scalar-relativistic CCSD(T) gives the phosphorus–krypton neutral-atom pair in isolation (zero of energy at infinitely separated atoms, lowest electronic state obtained) (remark: not checked against measurements) an interatomic potential at 0.5 Å of 1111.1 eV, an interatomic potential at 0.6 Å of 623.4 eV, an interatomic potential at 0.7 Å of 377.2 eV, an interatomic potential at 0.8 Å of 245.4 eV, an interatomic potential at 0.9 Å of 167.1 eV and an interatomic potential at 1 Å of 114.8 eV.
optB88-vdW//r2SCAN+rVV10 gives the reaction O-H* + Ge2H6 → O-GeH2(GeH3)* + H2 on amorphous SiO2 with a methylated surface, used as a model of SiOCH, having 2.8 Si-CH3 and 1.4 OH per square nanometer (lateral cell area: 1.45 nm²) (remark: not checked against measurements; one patch of a glass that a learned potential made; the slab may have a lower form) a ΔE, separated reactants → adsorbed products of -0.66 eV, a reaction energy from the separated reactants to the separated products of -0.58 eV and an energy cost of desorbing the volatile by-product of 0.08 eV.